DFT results

Calculations on Zn3STe2 [Imm2] with DFT (PBEsol) yield a theoretical E_g (direct) of 1.028 eV.
Calculations on SnC₂N₂Se₂ [P-1, no. 2] with r²SCAN+rVV10 yield a theoretical E_g (direct) of 2.409 eV.
With QSGW, we obtain for intermetallic BaLiBi [P6₃/mmc, no. 194] a theoretical E_g (direct) of 1.192 eV.
Calculations on CaNiF₆ (calcium nickel fluoride) [R-3, no. 148] with DFT (PBEsol) yield a theoretical E_g (direct) of 1.538 eV.
Calculations on HgTlN3O6 [R3] with DD-RSH-CAM yield a theoretical E_g (direct) of 5.227 eV.
With TASK, we obtain for KCsPH₅ [Cm, no. 8] a theoretical E_g (direct) of 4.125 eV.
With DFT (LDA), we obtain for a 2D slab of GaB₃N₂P₂ (in-plane uniaxial ε = +2%, ⊥ shortest lattice translation) a theoretical E_g (direct) of 2.020 eV.
Calculations on HgMg₄S₂Te₃ [Cm, no. 8] with DFT (PBEsol) yield a theoretical E_g (direct) of 1.177 eV.